Computed values

gaseous H2S (name: hydrogen sulfide) was studied in CCSD(T)//ωB97X-D3(BJ), where its vertical ionization energy equals 10.43 eV.
Mo(C₆H₆)₂/β-Mo₂N(001) (mixed Mo/N termination) was studied in RPBE//rev-vdW-DF2 (remark: the same calculation in rev-vdW-DF2 missed its lab check), where its adsorption energy (negative if bound) equals 0.26 eV and its formation energy (against Mo(s), CH4(g) and H2(g)) equals 16.11 eV.
BH3 adsorbed on Mo(110) precovered with 23.2 B per nm² (1.12 nm² cell) was studied in RPBE//rev-vdW-DF2 (remark: the same calculation in rev-vdW-DF2 missed its lab check on clean surfaces), where its adsorption energy (negative if bound) equals -1.52 eV and its change in adsorption energy from the clean surface (positive if weaker) equals 0.92 eV.
Triangular Ru islands of 15 atoms on the (0001) surface of hexagonal Ru [P6₃/mmc] (unreconstructed, one layer high on the crystal's own sites, 6×6 cell, one bounded by A steps (square microfacets) and one by B steps (triangular microfacets)) was studied in r2SCAN+rVV10 on rescaled PBEsol geometries (remark: not checked against measurements; includes the corners and the periodic images), where its energy of the A-step island minus the B-step island's equals 1853 meV and its energy of the A-step island minus the B-step island's (per atomic spacing of perimeter) equals 112.8 meV.
Interstitial Al in Cu2Al3 [P-3m1] was studied in RPBE (remark: the same calculation in r2SCAN missed its lab check on diffusion in compounds), where its migration barrier (in the basal plane) equals 0.43 eV, its activation energy of diffusion, formation plus migration (in the basal plane, stoichiometric crystal at 300 °C) equals 1.59 eV, its migration barrier (along c) equals 0.50 eV and its activation energy of diffusion, formation plus migration (along c, stoichiometric crystal at 300 °C) equals 1.66 eV.
Within HSE06-D3(BJ)//r2SCAN+rVV10 with a ωB97M-V cluster correction, the reaction O-Ta(NMe2)4* + H → O-Ta(NMe2)3* + HNMe2 (ligand's removal by a hydrogen atom; following O-H* + Ta(NMe2)5 → O-Ta(NMe2)4* + HNMe2; the grafted Ta is bonded to one O of the surface) on OH-terminated α-cristobalite SiO₂(101), 4.9 single SiOH/nm² (1.63 nm² cell) (remark: not checked against measurements; other bonds change too) is found to have a reverse barrier (from the adsorbed products) of 1.78 eV and an overall barrier (largest rise from any state to a later one, desorption included) of 1.03 eV.
aqueous-phase B–O cleavage of the borosilicate glass model B(OH)F–OSi(OH)₃ by the HF/H₃O⁺ combination (3 further explicit waters, etchant at 1 mol/L, its parts already together, associative path) was studied in ωB97M-V/C-PCM//B3LYP-D4 (remark: this method missed its lab check; rough, as its top isn't a saddle), where its Gibbs energy barrier at 25 °C (largest rise from the reactants or any minimum reached first, even off the path) equals 48.3 kJ/mol and its log10 of the Eyring rate per bond in s⁻¹ (25 °C, 1 mol/L of preassociated etchant) equals 4.3.
Zr-substituted AlN in the zinc blende structure, 6.25% of cation sites, charge-balanced by empty cation sites (2.08% of cation sites) (stress-free, one quasi-random Al44Zr3N48 cell) was studied in LDA (remark: the same calculation in HSE06 missed its lab check), where its calculated band gap (counting any defect levels) equals 1.73 eV.